Relaxed structures from a DFT study of La on Hf's site in a stack of monoclinic HfO2(010) between TiN(001) electrodes with 7.5 more O per nm²

They can include metastable forms and reference structures, such as a clean host or a free molecule. Learned potentials proposed many of the starting structures, and made any amorphous part.

A periodic cell (Hf55LaN60O128Ti60), relaxed in r2SCAN:
304
Lattice="10.59 0 0 3.6134 10.0883 0 0.1705 -0.6816 30.7804" pbc="T T T"
Ti 1.586 4.239 0.019
Ti 3.898 5.961 0.041
Ti 12.769 8.475 0.036
Ti 3.304 1.718 0.152
N 10.108 4.819 0.207
N 5.967 5.468 0.236
N 8.299 7.229 0.151
N 9.586 0.369 0.334
N 5.316 1.424 0.349
N 1.235 2.161 0.315
N 7.601 3.076 0.323
N 3.602 3.846 0.291
N 12.448 6.367 0.258
N 4.274 7.973 0.332
N 10.721 8.877 0.25
N 6.59 9.701 0.342
Ti 10.037 4.71 2.125
Ti 8.334 7.214 2.092
Ti 7.708 3.001 2.228
Ti 10.674 8.892 2.249
Ti 9.465 0.481 2.289
N 7.406 0.9 2.251
Ti 5.362 1.322 2.321
N 3.279 1.736 2.343
Ti 1.186 2.165 2.3
N 12.108 4.268 2.268
N 8.034 5.13 2.282
Ti 5.994 5.523 2.264
N 3.916 5.938 2.294
Ti 12.423 6.37 2.306
N 12.758 8.457 2.314
Ti 6.612 9.675 2.312
N 0.94 0.041 2.354
N 9.755 2.599 2.38
N 5.652 3.434 2.373
Ti 3.63 3.848 2.354
N 10.365 6.79 2.367
N 6.31 7.601 2.372
Ti 4.256 8.029 2.353
N 8.652 9.289 2.35
Ti 3.293 1.734 4.446
N 1.223 2.164 4.448
Ti 9.744 2.613 4.45
Ti 12.088 4.281 4.421
N 10.069 4.689 4.439
Ti 3.911 5.942 4.449
Ti 10.365 6.782 4.446
Ti 12.733 8.453 4.44
N 10.701 8.872 4.448
Ti 0.918 0.058 4.472
N 9.454 0.479 4.453
Ti 7.402 0.898 4.462
N 5.348 1.314 4.471
N 7.714 3.009 4.473
Ti 5.682 3.421 4.474
N 3.591 3.843 4.451
Ti 8.05 5.098 4.471
N 5.988 5.516 4.453
N 12.426 6.367 4.457
N 8.344 7.193 4.47
Ti 6.328 7.604 4.484
N 4.235 8.039 4.462
Ti 8.671 9.271 4.471
N 6.603 9.715 4.474
N 12.103 4.279 6.535
N 8.05 5.089 6.546
N 12.765 8.447 6.542
N 8.661 9.28 6.539
N 0.934 0.059 6.582
Ti 9.447 0.467 6.602
Ti 5.332 1.311 6.643
N 3.268 1.754 6.555
Ti 1.213 2.208 6.618
N 9.765 2.593 6.565
N 5.656 3.425 6.598
Ti 3.563 3.852 6.557
Ti 5.985 5.515 6.614
N 3.903 5.946 6.6
Ti 12.417 6.356 6.641
N 10.38 6.75 6.623
N 6.308 7.612 6.633
Ti 4.198 8.033 6.559
Ti 6.634 9.717 6.626
N 7.396 0.89 6.676
Ti 7.743 2.989 6.673
Ti 10.707 8.879 6.702
Ti 10.086 4.665 6.839
Ti 8.377 7.17 6.811
N 9.492 0.374 8.584
N 5.184 1.447 8.583
N 1.241 2.188 8.593
N 3.541 3.917 8.58
N 5.935 5.519 8.61
N 4.231 8.036 8.614
N 10.837 8.797 8.597
N 6.587 9.707 8.61
N 7.694 3.003 8.671
N 12.439 6.399 8.686
N 8.309 7.04 8.706
Ti 0.914 0.075 8.79
N 10.137 4.646 8.778
Ti 5.656 3.404 8.874
Ti 3.914 5.924 8.876
Ti 6.223 7.644 8.947
Ti 7.503 0.824 9.023
Ti 3.161 1.974 9.175
Ti 12.823 8.382 9.25
Ti 10.399 6.883 9.311
Ti 9.704 2.604 9.532
Ti 12.14 4.191 9.495
Ti 8.014 5.088 9.568
Ti 8.323 9.838 9.703
O 6.431 0.332 10.462
O 1.069 0.368 10.532
O 8.642 1.292 10.605
O 5.585 3.275 10.645
O 2.752 3.065 10.688
O 3.936 5.884 10.75
O 3.739 0.843 10.774
O 10.911 3.086 10.832
O 11.303 7.823 10.817
O 6.029 7.928 10.79
O 6.905 5.545 10.927
O 9.342 6.166 10.858
O 8.628 3.728 10.978
O 11.96 5.318 11.006
O 13.644 8.397 10.956
O 8.541 8.588 11.075
Hf 5.091 4.73 11.947
Hf 10.27 4.716 12.004
Hf 4.797 9.098 11.97
Hf 10.238 9.152 12.061
Hf 12.839 6.855 12.19
Hf 7.591 7.033 12.182
Hf 2.958 1.921 12.384
Hf 8.289 2.109 12.402
O 6.778 0.852 13.014
O 1.453 0.736 13.075
O 6.162 5.853 13.137
O 4.41 3.229 13.264
O 3.41 5.539 13.318
O 11.349 5.881 13.337
O 6.437 8.455 13.32
O 9.708 3.3 13.44
O 8.744 5.725 13.447
O 3.554 8.26 13.384
O 11.626 8.35 13.404
O 1.783 3.192 13.498
O 7.059 3.316 13.506
O 9.019 8.264 13.493
O 9.359 0.842 13.627
O 4.113 0.805 13.665
Hf 10.988 1.934 14.436
Hf 5.684 1.966 14.428
Hf 10.211 6.973 14.579
La 4.981 6.921 14.677
Hf 2.994 4.149 14.9
Hf 8.315 4.235 14.924
Hf 7.592 9.297 14.919
Hf 12.862 9.272 14.887
O 5.684 0.247 15.587
O 0.358 0.256 15.592
O 9.892 5.338 15.761
O 4.278 2.728 15.928
O 4.47 5.146 15.928
O 9.568 2.847 16.001
O 1.614 2.861 16.009
O 6.936 2.87 16.006
O 11.425 7.928 15.964
O 8.802 7.889 16.063
O 6.256 8.093 16.147
O 7.227 5.445 16.163
O 12.555 5.39 16.184
O 3.4 8.024 16.177
O 8.295 0.283 16.336
O 2.981 0.36 16.318
Hf 5.726 4.207 17.104
Hf 10.993 4.235 17.064
Hf 4.896 9.348 17.113
Hf 10.211 9.29 17.064
Hf 3.043 1.985 17.493
Hf 8.333 1.963 17.499
Hf 7.506 7.046 17.524
Hf 12.783 6.998 17.514
O 1.329 0.946 18.215
O 6.616 0.913 18.191
O 5.84 5.939 18.249
O 11.101 5.933 18.235
O 4.465 3.34 18.538
O 9.753 3.349 18.545
O 1.812 3.393 18.622
O 7.123 3.353 18.639
O 3.667 8.412 18.632
O 8.943 8.41 18.57
O 11.596 8.397 18.608
O 6.295 8.408 18.675
O 3.174 5.933 18.928
O 8.47 5.925 18.93
O 3.968 0.906 18.977
O 9.268 0.899 18.971
Hf 5.689 1.959 19.665
Hf 10.973 1.985 19.67
Hf 4.876 7.018 19.667
Hf 10.158 7.016 19.657
Hf 3.092 4.235 20.087
Hf 8.387 4.235 20.095
Hf 7.568 9.279 20.103
Hf 12.872 9.27 20.094
O 0.374 0.26 20.796
O 5.676 0.253 20.792
O 4.789 5.309 20.823
O 10.09 5.312 20.817
O 1.665 2.843 21.142
O 11.436 7.879 21.133
O 4.309 2.843 21.188
O 6.953 2.843 21.151
O 9.601 2.843 21.187
O 6.136 7.876 21.16
O 8.79 7.892 21.215
O 3.497 7.896 21.252
O 7.435 5.311 21.53
O 12.738 5.306 21.527
O 3.019 0.243 21.57
O 8.314 0.244 21.564
Hf 5.748 4.237 22.237
Hf 11.041 4.229 22.229
Hf 4.918 9.274 22.26
Hf 10.221 9.272 22.255
Hf 8.338 1.949 22.676
Hf 3.052 1.955 22.669
Hf 7.525 7.028 22.677
Hf 12.826 7.009 22.685
O 1.336 0.892 23.398
O 6.624 0.885 23.415
O 5.882 5.897 23.493
O 11.18 5.883 23.464
O 4.482 3.355 23.697
O 9.771 3.354 23.682
O 6.323 8.409 23.749
O 8.966 8.407 23.749
O 1.82 3.331 23.768
O 7.106 3.326 23.777
O 3.674 8.41 23.799
O 11.614 8.39 23.76
O 8.569 5.925 24.025
O 9.26 0.896 24.144
O 3.262 5.932 24.061
O 3.98 0.922 24.155
Hf 10.964 1.966 24.83
Hf 10.204 7.01 24.817
Hf 5.673 1.972 24.861
Hf 4.911 7.041 24.851
Hf 3.05 4.231 25.165
Hf 8.322 4.266 25.165
Hf 7.532 9.299 25.305
Hf 12.85 9.271 25.314
O 5.543 0.326 26.129
O 10.814 0.346 26.066
O 9.532 2.961 26.23
O 6.138 8.003 26.226
O 1.618 2.803 26.338
O 6.89 2.88 26.34
O 4.296 3.023 26.287
O 9.815 5.5 26.274
O 4.488 5.561 26.306
O 8.82 7.94 26.304
O 11.49 7.886 26.251
O 7.189 5.35 26.406
O 12.457 5.26 26.398
O 3.54 7.975 26.458
O 8.13 0.292 26.681
O 2.866 0.385 26.662
Hf 10.248 9.121 27.327
Hf 4.977 9.291 27.353
Hf 10.976 4.162 27.516
Hf 5.7 4.41 27.587
Hf 8.307 2.072 27.668
Hf 2.817 6.453 27.721
Hf 8.294 6.504 27.738
Hf 3.166 2.113 27.784
O 10.025 2.624 28.613
O 11.665 5.697 28.65
O 4.934 2.802 28.71
O 6.593 5.923 28.716
O 9.951 7.484 28.745
O 0.619 0.31 28.95
O 1.927 3.289 28.909
O 7.256 3.403 28.917
O 9.239 5.041 28.855
O 4.044 5.34 28.897
O 7.676 8.131 28.905
O 13.012 7.916 29.042
O 5.251 8.19 29.046
O 6.324 -0.17 29.122
O 3.312 0.747 29.189
O 8.534 0.779 29.222
Ti 10.228 1.41 30.041
Ti 10.581 6.13 30.128
Ti 6.424 7.074 30.24
Ti 8.887 8.597 30.22
Ti 5.779 2.819 30.45
Ti 8.206 4.333 30.422
Ti 4.812 9.289 30.553
Ti 7.491 0.281 30.684

A periodic cell (Hf55LaN60O128Ti60, net moment 0.5 μB), relaxed in HSE06:
304
Lattice="10.59 0 0 3.6134 10.0883 0 0.1705 -0.6816 30.7804" pbc="T T T"
Ti 1.646 4.283 0.048
Ti 3.908 5.928 0.067
Ti 12.757 8.414 0.07
Ti 3.28 1.71 0.17
N 10.106 4.848 0.231
N 5.997 5.458 0.249
N 8.291 7.272 0.176
N 1.24 2.125 0.34
N 7.587 3.063 0.344
N 3.606 3.834 0.309
N 12.442 6.364 0.261
N 10.738 8.82 0.281
N 9.571 0.367 0.355
N 5.312 1.409 0.368
N 4.286 7.974 0.358
N 6.557 9.703 0.365
Ti 10.012 4.728 2.083
Ti 8.34 7.22 2.096
N 7.406 0.879 2.248
Ti 9.48 0.446 2.269
Ti 5.373 1.282 2.28
N 3.284 1.745 2.349
Ti 1.146 2.188 2.307
Ti 7.685 2.974 2.314
N 12.105 4.253 2.267
N 8.035 5.138 2.282
Ti 6.002 5.551 2.272
N 3.934 5.915 2.286
N 12.769 8.454 2.327
Ti 10.665 8.901 2.251
N 0.926 0.05 2.364
N 9.772 2.579 2.384
N 5.643 3.431 2.369
Ti 3.688 3.813 2.391
Ti 12.436 6.348 2.366
N 10.358 6.777 2.384
N 6.311 7.588 2.377
Ti 4.264 8.011 2.36
N 8.66 9.288 2.353
Ti 6.608 9.685 2.362
Ti 3.304 1.67 4.439
N 1.237 2.146 4.437
Ti 9.721 2.639 4.444
N 3.587 3.843 4.44
Ti 12.072 4.321 4.404
N 10.069 4.679 4.434
N 5.995 5.498 4.446
Ti 3.907 5.979 4.44
Ti 10.377 6.745 4.44
Ti 12.72 8.392 4.436
N 10.713 8.852 4.443
Ti 0.945 0.002 4.47
N 9.444 0.472 4.453
Ti 7.409 0.934 4.466
N 5.356 1.305 4.466
N 7.726 3.012 4.458
Ti 5.713 3.372 4.467
Ti 8.055 5.057 4.464
N 12.422 6.361 4.463
N 8.341 7.195 4.459
Ti 6.357 7.651 4.477
N 4.241 8.031 4.454
Ti 8.65 9.284 4.477
N 6.609 9.703 4.47
N 3.274 1.754 6.53
N 9.787 2.576 6.533
Ti 3.599 3.83 6.532
N 12.1 4.263 6.51
N 8.056 5.095 6.517
Ti 4.193 8.014 6.527
N 12.781 8.45 6.525
N 8.677 9.272 6.527
N 0.929 0.06 6.571
Ti 9.485 0.46 6.591
Ti 1.211 2.238 6.602
Ti 7.722 2.965 6.585
N 5.652 3.418 6.579
Ti 5.98 5.522 6.619
N 3.915 5.935 6.588
Ti 12.424 6.324 6.562
N 10.378 6.737 6.605
N 6.313 7.592 6.612
Ti 6.63 9.718 6.567
N 7.401 0.864 6.673
Ti 5.327 1.3 6.677
Ti 10.711 8.89 6.673
Ti 10.08 4.65 6.849
Ti 8.394 7.146 6.822
N 3.525 3.917 8.54
N 9.501 0.394 8.556
N 5.161 1.465 8.556
N 1.277 2.188 8.556
N 7.692 2.993 8.646
N 5.944 5.488 8.564
N 4.25 8.033 8.587
N 10.88 8.771 8.557
N 6.603 9.683 8.586
N 12.433 6.365 8.676
N 8.305 7.013 8.672
Ti 0.929 0.042 8.756
Ti 5.722 3.403 8.848
N 10.146 4.625 8.752
Ti 3.886 5.949 8.839
Ti 6.198 7.669 8.929
Ti 7.546 0.774 8.975
Ti 3.139 2.036 9.142
Ti 12.88 8.377 9.189
Ti 10.484 6.912 9.275
Ti 9.667 2.61 9.545
Ti 12.121 4.236 9.474
Ti 8.029 5.142 9.557
Ti 8.285 9.872 9.707
O 6.439 0.298 10.391
O 1.065 0.359 10.485
O 8.641 1.301 10.587
O 5.581 3.3 10.602
O 3.731 0.883 10.742
O 2.723 3.081 10.652
O 3.921 5.878 10.703
O 10.892 3.103 10.791
O 9.338 6.169 10.808
O 11.28 7.82 10.823
O 6.016 7.936 10.768
O 6.908 5.563 10.887
O 13.643 8.389 10.918
O 8.621 3.734 10.958
O 11.942 5.321 10.983
O 8.515 8.609 11.046
Hf 5.074 4.748 11.908
Hf 4.777 9.109 11.935
Hf 10.248 4.732 11.981
Hf 10.222 9.16 12.028
Hf 12.821 6.876 12.165
Hf 7.577 7.051 12.159
Hf 2.944 1.942 12.365
Hf 8.281 2.117 12.387
O 1.43 0.757 13.032
O 6.755 0.87 12.967
O 6.143 5.875 13.094
O 4.408 3.24 13.233
O 3.401 5.554 13.291
O 11.333 5.901 13.305
O 6.42 8.467 13.302
O 9.707 3.307 13.42
O 8.736 5.735 13.429
O 3.531 8.27 13.358
O 11.604 8.369 13.397
O 1.787 3.192 13.5
O 7.065 3.313 13.511
O 9 8.267 13.463
O 9.339 0.859 13.632
O 4.09 0.825 13.659
Hf 10.981 1.938 14.428
Hf 5.675 1.973 14.415
La 4.965 6.943 14.641
Hf 10.201 6.987 14.559
Hf 2.999 4.16 14.886
Hf 8.322 4.24 14.914
Hf 7.584 9.306 14.903
Hf 12.854 9.28 14.878
O 5.684 0.248 15.561
O 0.359 0.254 15.573
O 9.911 5.34 15.734
O 4.269 2.735 15.918
O 4.511 5.142 15.867
O 1.613 2.872 16.002
O 6.934 2.878 16.003
O 9.567 2.858 15.997
O 8.798 7.903 16.05
O 11.421 7.934 15.956
O 6.248 8.087 16.128
O 7.252 5.437 16.179
O 12.577 5.387 16.197
O 3.398 8.03 16.167
O 8.292 0.284 16.339
O 2.979 0.354 16.32
Hf 5.727 4.217 17.098
Hf 10.996 4.244 17.061
Hf 4.897 9.348 17.107
Hf 10.208 9.297 17.057
Hf 3.036 1.988 17.486
Hf 8.327 1.968 17.495
Hf 7.502 7.05 17.516
Hf 12.78 7.008 17.512
O 1.325 0.949 18.207
O 6.612 0.919 18.184
O 5.833 5.948 18.237
O 11.099 5.942 18.229
O 4.463 3.34 18.53
O 9.752 3.349 18.542
O 1.811 3.388 18.624
O 7.12 3.352 18.641
O 3.661 8.411 18.628
O 8.939 8.408 18.564
O 11.589 8.399 18.608
O 6.291 8.408 18.67
O 3.17 5.94 18.932
O 8.465 5.934 18.936
O 3.967 0.913 18.979
O 9.265 0.907 18.975
Hf 5.684 1.962 19.666
Hf 10.969 1.985 19.672
Hf 4.871 7.019 19.669
Hf 10.152 7.018 19.66
Hf 3.091 4.241 20.089
Hf 8.388 4.241 20.097
Hf 7.566 9.285 20.102
Hf 12.871 9.276 20.096
O 5.672 0.255 20.793
O 10.96 0.26 20.797
O 4.788 5.309 20.821
O 10.087 5.312 20.819
O 1.662 2.851 21.148
O 11.433 7.888 21.136
O 4.307 2.852 21.193
O 6.952 2.851 21.156
O 9.6 2.853 21.195
O 6.133 7.885 21.161
O 8.787 7.902 21.221
O 3.494 7.905 21.259
O 7.431 5.311 21.538
O 12.734 5.306 21.536
O 3.014 0.245 21.576
O 8.31 0.246 21.574
Hf 5.748 4.24 22.245
Hf 11.04 4.233 22.24
Hf 4.919 9.276 22.269
Hf 10.22 9.277 22.264
Hf 3.049 1.955 22.678
Hf 8.336 1.95 22.687
Hf 7.521 7.027 22.684
Hf 12.82 7.009 22.693
O 1.336 0.895 23.405
O 6.625 0.891 23.422
O 5.877 5.901 23.496
O 11.174 5.888 23.471
O 4.482 3.35 23.708
O 9.772 3.347 23.697
O 1.82 3.328 23.783
O 7.106 3.327 23.789
O 3.669 8.405 23.81
O 6.319 8.405 23.755
O 8.963 8.402 23.759
O 11.611 8.386 23.768
O 8.56 5.927 24.046
O 3.255 5.933 24.078
O 3.979 0.924 24.172
O 9.259 0.9 24.167
Hf 10.967 1.961 24.848
Hf 10.195 7.012 24.832
Hf 5.675 1.972 24.878
Hf 4.902 7.037 24.862
Hf 3.055 4.231 25.184
Hf 8.326 4.265 25.186
Hf 7.534 9.301 25.318
Hf 12.85 9.272 25.33
O 5.548 0.321 26.139
O 10.823 0.333 26.078
O 6.129 8.009 26.225
O 4.306 3.024 26.308
O 9.547 2.967 26.257
O 9.817 5.499 26.294
O 4.495 5.555 26.32
O 8.817 7.94 26.328
O 11.474 7.905 26.254
O 1.627 2.802 26.354
O 6.905 2.873 26.351
O 7.203 5.338 26.446
O 12.471 5.252 26.434
O 3.535 7.967 26.485
O 8.138 0.288 26.718
O 2.872 0.375 26.696
Hf 10.248 9.122 27.352
Hf 4.984 9.275 27.371
Hf 10.989 4.158 27.544
Hf 5.71 4.409 27.619
Hf 8.322 2.075 27.688
Hf 3.176 2.116 27.808
Hf 2.832 6.439 27.76
Hf 8.317 6.493 27.77
O 10.044 2.617 28.643
O 4.939 2.804 28.74
O 11.661 5.699 28.673
O 6.61 5.935 28.746
O 9.954 7.48 28.772
O 1.937 3.29 28.933
O 7.267 3.399 28.926
O 9.242 5.037 28.903
O 4.071 5.334 28.918
O 7.701 8.133 28.946
O 0.631 0.28 28.982
O 13.039 7.89 29.092
O 5.283 8.19 29.082
O 6.378 -0.189 29.169
O 3.329 0.76 29.218
O 8.564 0.8 29.255
Ti 10.279 1.389 30.034
Ti 10.581 6.092 30.151
Ti 8.919 8.573 30.227
Ti 6.441 7.059 30.265
Ti 5.73 2.818 30.497
Ti 8.149 4.274 30.457
Ti 4.826 9.244 30.592
Ti 7.524 0.338 30.707
